Calculated properties

According to HSE06+D3, AgHgNO₃ (Cm) has a computed electronic band gap of 1.44 eV.
At the r²SCAN+D4 level, PtHfSe₂S₂ (P3̄m1) shows a computed electronic band gap of 0.72 eV.
According to r2SCAN, TlCaF₃ (Pm3̄m) has a computed electronic band gap of 4.94 eV.
At the r²SCAN+rVV10 level, CsPd5GaTe2 (P4/mmm) shows a computed electronic band gap of 0.00 eV.
According to HSE06, LiBe₂AlTe₄ (I4̄) has a computed electronic band gap of 2.70 eV.
At the HSE06 level, ZnZrNb₂O₈ (P2) shows a computed electronic band gap of 4.85 eV.
At the DD-r²SCANH with spin-orbit coupling level, SrHgO₂ (R3̄m) shows a computed electronic band gap of 5.12 eV.
At the GW (G0W0@HSE06) level, TiAs₂O₇ (C2) (start: HSE06) shows a computed electronic band gap of 5.83 eV.
At the HSE06 level, Rb₂TlI₃ (P3̄m1) shows a computed electronic band gap of 3.79 eV.
At the r2SCAN level, Pd₂Sb (I4/mmm) shows a computed electronic band gap of 0.00 eV.
According to HSE06, HgWO₄ (I4₁/a) has a computed electronic band gap of 3.47 eV.
At the r²SCAN+rVV10 level, Ca₃S₂Br₂ (R3̄m) shows a computed electronic band gap of 3.43 eV.